r2SCAN-D4/SMD//B3LYP-D4 run on the aqueous oxidation of the Si-P bond of SiH2(OH)-PH2 (a cluster model of phosphorus-doped silicon) by H2O2 with F⁻, 3 further explicit waters, etchant at 1 mol/L, its parts already together, multistep oxidation (remark: this method missed its lab check) finished: Gibbs energy of the reactant complex relative to the separated reactants (25 °C) = 5.8 kJ/mol, Gibbs energy of the first transition state relative to the separated reactants (Si-O forms and H transfer, 25 °C) = 47.9 kJ/mol, Gibbs energy of the intermediate relative to the separated reactants (adduct, 25 °C) = 43.6 kJ/mol, Gibbs energy of the second transition state relative to the separated reactants (P-O forms, Si-P breaks, O-O breaks and 2 H transfers, 25 °C) = 33.5 kJ/mol, Gibbs energy of the product complex relative to the separated reactants (25 °C) = -408.1 kJ/mol
r2SCAN+rVV10//rev-vdW-DF2 run on AlH(CH3)2 adsorbed on Al-terminated RuAl(100) precovered with 2.5 Me-amd per nm², 1.61 nm² cell, Me-amd: N,N'-dimethylacetamidinate (remark: the same calculation in rev-vdW-DF2 missed its lab check on clean surfaces) finished: adsorption energy (negative if bound) = -2.02 eV
r2SCAN + harmonic transition-state theory run on regular O atom near the a-SiO2/a-InGaZnO4 interface (model 2), 2.9 Å into the amorphous SiO2 from interface 1, total charge +1, reaction: O-H → H on another O, sought towards the channel's middle (remark: one path at one site in one model; only one step of a longer route, starting from an intermediate; only H's modes are counted; no tunnelling; not checked against measurements) finished: kinetic isotope effect on the forward rate, hydrogen over deuterium (at 125 °C) = 3.5, kinetic isotope effect on the forward rate, hydrogen over deuterium (at 400 °C) = 2.3, kinetic isotope effect on the reverse rate, hydrogen over deuterium (at 125 °C) = 3.2, kinetic isotope effect on the reverse rate, hydrogen over deuterium (at 400 °C) = 2.2
HSE06 ΔSCF on r2SCAN+rVV10 geometries run on clean (111) surface of Cu2O, C atom (in CH3O3S; bonded to 3 H and S) of reacted MeSO3H (split into CH3O3S (on Cu) and H (on O)), coverage = 0.81/nm2 (remark: not checked against measurements; another termination may be more stable; the surface is metastable, as it has a lower form; includes a rearrangement of the slab; other products may be lower; less sure, as electrons probably drifted into a level that the hole pulls down) finished: core-level C 1s binding-energy shift (relative to C bonded to 3 H and S in gaseous MeSO3H) = -1.23 eV
binary-encounter-Bethe (BEB) theory on G0W0 levels//ωB97X-D3(BJ) run on gaseous TaF3(NH2), name: amidotrifluorotantalum (remark: not checked against measurements) finished: peak total electron-impact ionization cross section = 10.7 Å², electron energy at the peak of the ionization cross section = 97 eV
ωB97M-V with measured sublimation enthalpies run on reaction Ni(dmap)2(g) → Ni(s) + Hdmap(g) + CH3N(CH3)CH2C(CH3)O(g), Hdmap: 1-dimethylamino-2-propanol, dmap: 1-dimethylamino-2-propoxide (remark: this method missed its lab check) finished: reaction enthalpy at 298 K = -0.11 eV
r2SCAN on HSE06 geometries run on HfO2 [Pca21], N on O's site next to N on O's site, charge +1, spin 1/2, on the O site with 3 Hf at a mean 2.10 Å and the O site with 3 Hf at a mean 2.10 Å, about C1 symmetry, nucleus: N with 1 N at 1.37 Å and 4 Hf at 2.17 to 2.90 Å, part of the defect, 1.37 Å from the atom with the most spin (remark: the electron may be partly the host's own; in a test radical the isotropic part was over 25% off the all-electron value) finished: isotropic ¹⁴N hyperfine coupling a = 12.5 MHz, axial ¹⁴N hyperfine coupling b (A∥ = a + 2b) = 14.2 MHz
r2SCAN+rVV10 run on anatase TiO2 co-doped with 1 Dy and 1 Ta on Ti sites per 16 formula units, lowest-energy configuration found, zero stress, space group P1 (remark: not checked against measurements) finished: effective coordination number of Dy = 5.8, largest displacement of Dy from its ideal site = 0.01 Å, mean bond length of Ta = 1.975 Å, shortest bond of Ta = 1.947 Å, effective coordination number of Ta = 5.9, largest displacement of Ta from its ideal site = 0.02 Å
DFT-r2SCAN run on IGZO (InGaZnO4) [P2/m], Zn-site Al neighboring a Zn-site vacancy, ordered cation arrangement, net magnetization 1 μB (q = +2), 0 μB (q = +1) (remark: one charge is never the lowest (negative U); such values missed their lab check) finished: effective phonon energy (charge +2, along the +2/+1 configuration coordinate) = 26 meV, relaxation energy (charge +1, from the geometry of charge +2) = 1.32 eV, Huang Rhys factor (charge +1, from the geometry of charge +2) = 41, effective phonon energy (charge +1, along the +2/+1 configuration coordinate) = 29 meV
r2SCAN ΔSCF on r2SCAN+rVV10 geometries run on CoSi2(111) without adsorbates, its outer trilayer consisting of one Co plane between two Si planes, C atom (bonded to 3 C and O) of intact adsorbed tBuOH, coverage = 0.91/nm2 (remark: not checked against measurements) finished: core-level C 1s binding-energy shift (relative to C bonded to O and 3 C in gaseous tBuOH, after adding the adsorbate-free surface's work function) = 0.06 eV, initial-state part of the C 1s shift (relative to C bonded to O and 3 C in gaseous tBuOH, after adding the adsorbate-free surface's work function) = 2.30 eV, final-state (screening) part of the C 1s shift (relative to C bonded to O and 3 C in gaseous tBuOH, after adding the adsorbate-free surface's work function) = -2.24 eV
HISS run on zinc-blende GaP [F-43m], interstitial Ga, net spin 0 μB at charge +3 and 1 μB at charge +2 (remark: such values missed their lab check) finished: vertical emission energy if radiative (electron capture at charge +3) = 1.93 eV, vertical photoionization energy (electron release from charge +2) = 2.24 eV, vertical emission energy if radiative (hole capture at charge +2) = 0.30 eV, vertical photoionization energy (hole release from charge +3) = 0.61 eV
DFT-HSE06 run on α-alumina [R-3c], O-site F neighboring Al-site Ga, charge 0, spin 1/2, about C1 symmetry, nucleus: O with 3 Al at 1.85 to 1.98 Å and 1 Ga at 2.02 Å, 2.02 Å from the atom with the most spin (remark: this charge is never the stable one) finished: isotropic ¹⁷O hyperfine coupling a = -14.6 MHz, axial ¹⁷O hyperfine coupling b (A∥ = a + 2b) = -2.48 MHz, quadrupole coupling eQVzz/h of ¹⁷O = 2.29 MHz, field-gradient asymmetry η = 0.62, net spin on the atom (in its Voronoi cell) = 0.013 electrons, net s spin on the atom (in its PAW sphere) = 0.002 electrons
HSE06-D3(BJ) run on amorphous SiO2 with a surface OH density of 4.1 nm⁻², band of the antisymmetric Si-O stretch of OH bonded to Si (mixed with the bend of OH bonded to Si; Si-O stretch of OH bonded to Si; one mode per cell), cell area 1.5 nm² (remark: not checked against measurements; one small patch, and a learned potential made the glass) finished: infrared intensity (per cell, field normal to the surface) = 0.8 km/mol
HISS run on H_i near the SiO2/Si0.75Ge0.25(110) interface, Si0.75Ge0.25 strained to Si, distance to interface 1 = 1.3 Å, in a-SiO2, CN(O) = 1 at q = +1, CN(Si) = 1 at q = -1 (remark: one site in one model; shallow levels aren't counted; its rebonding leaves an atom further out short of a bond) finished: stable charge with the Fermi level at the VBM of Si0.75Ge0.25 = 1 e, stable charge with the Fermi level at the CBM of Si0.75Ge0.25 = -1 e
PBE0-D3(BJ) on r2SCAN+rVV10 geometries run on amorphous SrTiO3, reaction Sr-O + NH3 → Sr-NH2 + H-O of one molecule with one Sr-O bond, at one 2.41 Å bond picked for a low transition state, with the attacked Sr bonded to 7 O, and the leaving O to 2 Ti and 1 Sr at angles of 106° and 159° to the bond (remark: a learned potential made the glass; the attacked bond doesn't fully break) finished: theoretical gap of the cell at Γ (at the transition state) = 5.22 eV, theoretical gap of the cell at Γ (in the product) = 5.07 eV
DFT-r2SCAN run on amorphous mixed oxide of indium, gallium and zinc in the atomic proportions 5:1:6, O atom (bonded to 1 In and 3 Zn at 1.89 to 2.07 Å), melt-quench model no. 7, without defects (remark: such values missed their lab check; a learned potential made the glass) finished: quadrupole coupling C_Q of ¹⁷O = -1.53 MHz, field-gradient asymmetry η = 0.42
r2SCAN+rVV10//rev-vdW-DF2 run on reaction MoCp(CO)2(NO)* → Mo(cyclo[CCHCHCHCH])(CO)2(NO)* + H* on Mo(321) precovered with 10.8 H per nm², surface cell area 1.67 nm² (remark: the same calculation in rev-vdW-DF2 missed its lab check on clean surfaces' barriers; an adsorbed state may be short-lived) finished: activation barrier from the adsorbed reactant = 1.50 eV
r2SCAN ΔSCF on r2SCAN+rVV10 geometries run on clean Co(0001) surface, surface Co atom (bonded to 9 Co, and to N of the adsorbate; 0.2 Å above the adsorbate-free surface's top heavy atom; one of 2 alike) beside intact adsorbed N2O, coverage = 1.19/nm2 (remark: at best metastable, as a reacted form is lower; about the mean of a spin-split line) finished: core-level Co 2p3/2 binding-energy shift (relative to the substrate's own line) = -0.06 eV, initial-state part of the Co 2p3/2 shift (relative to the substrate's own line) = -0.02 eV, final-state (screening) part of the Co 2p3/2 shift (relative to the substrate's own line) = -0.04 eV
r2SCAN on HSE06 geometries run on zinc-blende silicon carbide, Si-site Au, 3C polytype, charge +2, spin 1/2, about C3v symmetry, nucleus: Si with 4 C at 1.87 to 1.88 Å, 1.88 Å from the atom with the most spin, mean of 3 alike finished: net spin on the atom (in its Voronoi cell) = 0.005 electrons
r2SCAN+rVV10 run on polar o-Hf0.5Zr0.5O2 with 3.12% of the cations replaced by Ba and 1.56% of the O sites left vacant as compensation, (001) layer under equibiaxial strain of +2%, one Zr16Hf15BaO63 special quasi-random cell, domain-wall-free switching with interchange of spacer and polar sublayers finished: mean travel of the anions relative to the cations = 0.488 Å, effective charge of an anion over its travel = -1.87 e
binary-encounter-Bethe (BEB) theory on G0W0 levels//ωB97X-D3(BJ) run on gaseous MgFCl, name: chlorofluoromagnesium (remark: not checked against measurements) finished: total electron-impact ionization cross section at 100 eV = 6.80 Å², total electron-impact ionization cross section at 200 eV = 5.43 Å², total electron-impact ionization cross section at 500 eV = 3.23 Å², total electron-impact ionization cross section at 1000 eV = 1.96 Å²
PBEsol ΔSCF on HSE06 geometries run on Si3N4 on the polar faces of Al0.25Ga0.75N, Si atom (bonded to 3 N at 1.71 to 1.75 Å; 1.8 Å from the defect's centre; 1.6 Å into the amorphous Si3N4 from the interface at the metal face (0001) of Al0.25Ga0.75N) at an N vacancy (charge +1; 1.2 Å into the amorphous Si3N4 from the interface at the metal face (0001) of Al0.25Ga0.75N) in a stack (remark: atoms' shifts narrowly missed their lab check; one small model of the interface; the frozen core made Si's shifts 12% too large in test molecules) finished: core-level Si 2p binding-energy shift (relative to the same atom without the defect) = 0.46 eV, initial-state part of the Si 2p shift (relative to the same atom without the defect) = 1.04 eV, final-state (screening) part of the Si 2p shift (relative to the same atom without the defect) = -0.58 eV
optB86b-vdW on r2SCAN geometries run on niobium diboride (NbB2) [P6/mmm], B-site Sb (remark: not checked against measurements) finished: solution energy (against bulk Sb and bulk B) = 9.37 eV
HSE06 on r2SCAN geometries run on amorphous ternary oxide containing indium and gallium in a mole ratio of 3 to 1, In atom (bonded to 6 O at 2.09 to 2.25 Å) (the higher in coupling of 2 such), melt-quench model no. 6, without defects (remark: such values missed their lab check, which had only other elements; a learned potential made the glass) finished: quadrupole coupling C_Q of ¹¹⁵In = 154 MHz
DFT-r2SCAN run on molybdenum disilicide (MoSi2) [I4/mmm], Fe in solid solution, chemical potentials bounded by the elemental phases or spontaneous vacancy formation, competing compounds not considered (remark: not checked against measurements; may not be converged with the cell's size; this route is in doubt) finished: equilibrium activation energy of diffusion as an interstitial, from its most stable site (Mo-rich) = 5.30 eV, equilibrium activation energy of diffusion as an interstitial, from its most stable site (Si-rich) = 6.12 eV
optB86b-vdW on r2SCAN geometries run on titanium disilicide (TiSi2) [Cmcm], Ir in solid solution, chemical potentials bounded by the elemental phases or spontaneous vacancy formation, competing compounds not considered (remark: not checked against measurements) finished: equilibrium activation energy of diffusion as an interstitial, from its most stable site (Ti-rich) = 5.24 eV, equilibrium activation energy of diffusion as an interstitial, from its most stable site (Si-rich) = 4.39 eV
r2SCAN on r2SCAN+rVV10 geometries run on clean (0001) surface of hexagonal La2O3, B atom (in B2H6; bonded to 3 H, and to O of the surface) of reacted B2H6 (rearranged), coverage = 0.83/nm2 (remark: other products may be lower; a little less sure, as it converged slowly) finished: Bader charge of B (with the core hole, counting its charge) = 0.60 e, adsorbate's gain of Bader electrons with the core hole (which overstates the charge transfer) = 0.49
HISS run on rutile germanium dioxide [P42/mnm], Ge-site Cd, total spin moment of 2 μB in the 0 charge state and 1 μB in the -1 charge state (remark: such barriers missed their lab check, and real ones can be far lower) finished: classical capture barrier from the configuration-coordinate curves (hole capture at charge -1) = 0.04 eV, Marcus capture barrier (hole capture at charge -1) = 0.03 eV
DD-PBE0 on HSE06 geometries run on monoclinic ZrO2 [P21/c], Au on Zr's site, charge -2, spin 1/2, about C1 symmetry, nucleus: O with 2 Zr at 1.98 to 2.12 Å and 1 Au at 2.06 Å, 2.06 Å from the atom with the most spin finished: isotropic ¹⁷O hyperfine coupling a = -59.1 MHz, axial ¹⁷O hyperfine coupling b (A∥ = a + 2b) = -14.6 MHz, quadrupole coupling eQVzz/h of ¹⁷O = -4.12 MHz, net spin on the atom (in its Voronoi cell) = 0.090 electrons
HSE06//r2SCAN+rVV10 run on initially bare Si(111), with adatoms and rest atoms (2×2), after adsorbing 11.7 Cl per nm², removal of one surface atom as SiCl3(g), 1.53 nm² cell (remark: not checked against measurements; a rebuilt layer, which a real surface needn't reach; an upper bound) finished: removal energy (at the easiest site found, with any ligands taken from the surface) = 1.39 eV
PBE0-D3(BJ)//ωB97X-D3(BJ) run on WCl4(NiPr2) + Cl⁺ + 2e⁻ channel in the electron ionization of gas-phase WCl5(NiPr2) (remark: not checked against measurements) finished: thermochemical threshold energy at 0 K = 14.87 eV
transition-state theory on r2SCAN+rVV10 run on otherwise clean GaAs(111)A-2×2, reaction C2H5* + H* → C2H6(g) (recombinative desorption) at two bonded surface atoms (Ga-C2H5 and As-H), 1.66 nm² cell (remark: this method missed its lab check on barriers; a higher saddle may lie on the way) finished: log10 of the rate constant of crossing the barrier in s⁻¹ (400 °C) = 2.8, log10 of the rate constant of crossing the barrier in s⁻¹ (550 °C) = 4.7, log10 of the rate constant of crossing the barrier in s⁻¹ (700 °C) = 6.0